CuAgAl (I4mm) was studied in r²SCAN, where its elastic tensor component C<sub>11</sub> equals 143 GPa, its elastic tensor component C<sub>12</sub> equals 134 GPa, its elastic tensor component C<sub>13</sub> equals 105 GPa, its elastic tensor component C<sub>33</sub> equals 166 GPa, its elastic tensor component C<sub>44</sub> equals 83.7 GPa and its elastic tensor component C<sub>66</sub> equals 87.3 GPa.
La3YMn4Si4 (P4mm) was studied in r²SCAN, where its elastic tensor component C<sub>11</sub> equals 147 GPa, its elastic tensor component C<sub>12</sub> equals 29.2 GPa, its elastic tensor component C<sub>13</sub> equals 42.9 GPa, its elastic tensor component C<sub>33</sub> equals 81.9 GPa, its elastic tensor component C<sub>44</sub> equals 46.8 GPa and its elastic tensor component C<sub>66</sub> equals 61.2 GPa.